Computed values

* rhombohedral C2 Li1 S2 Ta1 Ti1 Zr1 (No. 166): r2SCAN V/N 13.6 Å³ per atom